First-principles data

DFT (PBEsol) predicts that Nb₃Pt₄ [#139] has an elastic constant C33 of 410.3 GPa, an elastic constant C44 of 110.2 GPa and a Hill-averaged Poisson ratio of 0.372.